First-principles data

Formula  System  Method  Remark  net Nb gain per ALD cycle at a substrate temperature of 100 °C [atoms/nm²]  net Si gain per ALD cycle at a substrate temperature of 100 °C [atoms/nm²]
NbSi2 thermal ALD with alternating Nb(CH3O)5 and SiH3CH3 pulses, Nb(CH3O)5 first, on Si-terminated NbSi2(10-12)  doses: 10 Pa for 2 s then 100 Pa for 10 s, with 5 s purges  a mean-field microkinetic model on rev-vdW-DF2 (worse than guessing on published processes)  this model missed its lab check; growth from the precursor alone may be false; the model has no sink for the precursor's carbon, so any that stays limits growth; saturation is unsure, as dense layers rebuild the surface; no growth of NbSi2, with solid NbC favoured; that may be false, as this functional puts deposition too far uphill  0.00  0.00